Simulation summary

formula	space group	system	theory	remark	residual (zero-temperature) resistivity [micro-ohm cm]	residual resistivity per unit defect concentration [μΩ cm per % of sites]
CuAl2	I4/mcm	randomly distributed substitutional Sb on Al sites, 11.9 per 100 lattice sites, or 18% of the Al sites, atoms at rest, averaged over directions	LDA + Kubo-Greenwood on PBEsol geometries	not fully relaxed	25.3	2.1
Ta2N	P-3m1	randomly distributed substitutional W on Ta sites, 12.1 per 100 lattice sites, or 18% of the Ta sites, atoms at rest, averaged over directions	r²SCAN + Kubo-Greenwood on PBEsol geometries	-	27.0	2.2
Mo	Im-3m	randomly distributed substitutional Mg on Mo sites, 3.0 per 100 lattice sites, atoms at rest, averaged over directions	PBEsol + Kubo-Greenwood	-	16.4	5.5
RuAl	Pm-3m	randomly distributed substitutional Nb on Al sites, 2.8 per 100 lattice sites, or 6% of the Al sites, atoms at rest, averaged over directions	LDA + Kubo-Greenwood on PBEsol geometries	-	12.9	4.6